Calculated properties

Calculations on K6H2ClF3 (Cm) with DFT-PBEsol yield a lowest zone-centre optic mode frequency (negative when imaginary) of 59.99 cm⁻¹, an average high-frequency dielectric constant of 2.350 and a directionally averaged long-wavelength refractive index of 1.533.